DFT results

a DyK$_{3}$As$_{2}$S$_{8}$(010) slab (C2/c) (top layer a half layer of K, then KS$_{2}$, from the bulk band edges) was studied in r2SCAN+rVV10 (remark: 4f levels left out), where its ionization energy equals 4.78 eV.
Within HSE06, a pseudocubic Si$_{3}$P$_{4}$(100) slab (P-43m) (top layer 2 P, then 2 Si, from the bulk band edges) is found to have an ionization energy of 6.01 eV.
a SnBeAsP(20-1) slab (Cc) (top layer P, then Sn, from the bulk band edges) was studied in r2SCAN, where its ionization energy equals 5.32 eV.
Within HSE06, an alpha-Mg$_{2}$C$_{3}$(110) slab (top layer Mg, then C, from the bulk band edges) is found to have an ionization energy of 3.68 eV.
Within HSE06, a ZB GaAs(100) slab (top layer a half layer of Ga, then As, from the bulk band edges) is found to have an ionization energy of 4.96 eV. In the lab, the (100) surface of GaAs (F-43m) shows an ionisation energy of 5.4 eV (single crystal, (100) face, 298 K, photoemission yield spectroscopy).
Within r2SCAN+rVV10, the (100) surface of As2TeSe2 (C2/m) (ending in Te over As, from the bulk band edges) is found to have an ionization energy of 4.99 eV.
The (1 0 0) facet of cesium tetrabromozincate (#62) (terminated by Br over Cs, from the bulk band edges) was studied in HSE06, where its ionization energy equals 6.57 eV.
Within r2SCAN, a NbTbBa$_{2}$O$_{6}$(001) slab (I4/m) (top layer TbNbO$_{4}$, then O, from the bulk band edges) (remark: 4f levels left out) is found to have an ionization energy of 5.57 eV.